DFT results

Within HSE06@PBE, a neutral O vacancy (next to 1 Al) in In2GaAlO6 [P-6m2] (30-atom cell) is found to have a calculated largest gap near EF of 1.796 eV and a calculated energy gap between occupied and unoccupied states of 1.175 eV.